{"compound": "AlInTe2", "space_group": "I4/mcm", "method": "r2SCAN+rVV10", "energy above the convex hull [meV per atom]": 0.0, "cohesive energy [eV atom⁻¹]": 3.30, "mass density [g/cc]": 5.44, "formation enthalpy with spin-orbit coupling [eV atom⁻¹]": -0.439}
{"compound": "Mg2TeSe", "space_group": "P3m1", "method": "r2SCAN+rVV10", "energy above the convex hull [meV per atom]": 35, "cohesive energy [eV atom⁻¹]": 3.43, "mass density [g/cc]": 3.58, "formation enthalpy with spin-orbit coupling [eV atom⁻¹]": -1.211}